First-principles data

We ran LAK with a full core hole on r2SCAN geometries on an O atom (neighbours Ga at 1.90 Å (which has 4 O), In at 2.20 Å (7 O), In at 2.21 Å (6 O), In at 2.57 Å (6 O); 3.27 Å from the defect) at an O vacancy (charge 0; the missing O was bonded to 2 Ga and 1 Zn; nearest metals Ga at 1.4 Å, Zn at 1.4 Å, Ga at 2.1 Å, Zn at 3.5 Å and Zn at 3.6 Å) in amorphous InGaZnO4 (cooled at 3 K/ps) (1 eV broadening, energy scale calibrated to ZnO's measured peak) (remark: such values missed their lab check; a learned potential made the glass) and found that its onset energy of the oxygen K-edge NEXAFS spectrum at the 0.25 Mb level is 531.81 eV, its centroid energy of the O K-edge absorption spectrum between 528 and 548 eV is 538.14 eV, its O K-edge NEXAFS peak position (1st of 3) is 533.1 eV, its energy position of oxygen K-edge XANES peak 2 of 3 is 536.8 eV and its photon energy at the 3rd of 3 O K-edge absorption maxima is 538.6 eV.